Simulation summary

HSE06 hybrid DFT run on diamond cubic silicon (Fd-3m), S_{Si}-Te_{Si} complex, charge +1, spin 1/2, about Cs symmetry, nucleus: Si with 4 Si at 2.35 to 2.37 Å, 5.87 Å from the atom with the most spin, mean of 2 alike (remark: probably depends on the cell's size; sensitive to the k-mesh; the isotropic part lacks core polarization) finished: ²⁹Si principal hyperfine coupling constant (smallest in magnitude) = -16.1 MHz, middle principal silicon-29 HFC value by magnitude = -16.4 MHz, ²⁹Si A-tensor eigenvalue of greatest magnitude = -17.8 MHz
HSE06 hybrid DFT run on 4H-SiC (P63mc), P on C's site next to vanadium (V, which isn't a vacancy) on Si's site, 4H polytype, charge +1, spin 1/2, on the quasi-cubic site of C and the quasi-cubic site of Si, about Cs symmetry, nucleus: Si with 3 C at 1.86 to 1.87 Å and 1 P at 2.17 Å, 3.76 Å from the atom with the most spin, mean of 2 alike (remark: the isotropic part lacks core polarization) finished: ²⁹Si principal hyperfine coupling constant (smallest in magnitude) = -6.39 MHz, middle principal silicon-29 HFC value by magnitude = -6.62 MHz, ²⁹Si A-tensor eigenvalue of greatest magnitude = -9.67 MHz
HSE06 hybrid DFT run on beta-silicon nitride, Pb_{Si}, charge -1, spin 1/2, about Cs symmetry, nucleus: Si with 4 N at 1.66 to 1.76 Å, 3.22 Å from the atom with the most spin, mean of 2 alike (remark: this charge is never the stable one; the isotropic part lacks core polarization) finished: ²⁹Si principal hyperfine coupling constant (smallest in magnitude) = 2.10 MHz, middle principal silicon-29 HFC value by magnitude = 5.32 MHz, ²⁹Si A-tensor eigenvalue of greatest magnitude = 5.87 MHz
HSE06 hybrid DFT run on Si2N2O (Cmc21), B on Si's site next to O on N's site, charge -1, spin 1/2, about C1 symmetry, nucleus: Si with 1 O at 1.65 Å and 3 N at 1.69 to 1.75 Å, 3.07 Å from the atom with the most spin (remark: this charge is never the stable one; the isotropic part lacks core polarization) finished: ²⁹Si principal hyperfine coupling constant (smallest in magnitude) = -172 MHz, middle principal silicon-29 HFC value by magnitude = -172 MHz, ²⁹Si A-tensor eigenvalue of greatest magnitude = -192 MHz
HSE06 hybrid DFT run on zinc-blende GeSi (F-43m), Cr_{Si}, an ordered alloy, charge -1, spin 3/2, about C3v symmetry, nucleus: Si with 4 Ge at 2.40 to 2.41 Å, 3.91 Å from the atom with the most spin, mean of 6 alike (remark: may be spin-contaminated; the isotropic part lacks core polarization) finished: ²⁹Si principal hyperfine coupling constant (smallest in magnitude) = -2.60 MHz, middle principal silicon-29 HFC value by magnitude = -3.51 MHz, ²⁹Si A-tensor eigenvalue of greatest magnitude = -4.13 MHz
HSE06 hybrid DFT run on alpha-quartz SiO2 (P3221), C on O's site next to interstitial K, charge 0, spin 1/2, about C1 symmetry, nucleus: Si with 3 O at 1.61 to 1.65 Å and 1 C at 1.84 Å, part of the defect, 1.84 Å from the atom with the most spin (remark: the isotropic part lacks core polarization) finished: ²⁹Si principal hyperfine coupling constant (smallest in magnitude) = 41.1 MHz, middle principal silicon-29 HFC value by magnitude = 45.2 MHz, ²⁹Si A-tensor eigenvalue of greatest magnitude = 47.0 MHz